First-principles data

At the LDA level, tetragonal YNiSi (yttrium nickel silicide) [I4_1md] shows a mean density of states in a window of roughly ±0.4 eV centred on EF of 0.727 states/eV per atom.